Calculated properties

(100)-oriented Ba4Ag3Ga surface (space group No. 25), terminated by half a layer of Ba2Ag2, with Ba2AgGa beneath; r2SCAN; mean surface excess energy per unit area: 0.59 J/m2; mean tensile surface stress averaged over in-plane directions: 0.5 N/m